* bare Mo(110) surface, one impact of a neutral 5 eV F atom, incident along the normal, on a line that passes 0.87 Å from Mo at the top and 0.84 Å from Mo 2.1 Å below the top, slab at 0 K, depths below the host's highest atom, negative above it: r2SCAN molecular dynamics (remark: one trajectory, not a mean) depth of the projectile at t = 1 fs -2.91 Å, depth of the projectile at t = 8 fs -2.28 Å, depth of the projectile at t = 14.5 fs -1.64 Å, depth of the projectile at t = 21 fs -1.14 Å, depth of the projectile at t = 23.7 fs -1.07 Å, depth of the projectile at t = 32.1 fs -1.17 Å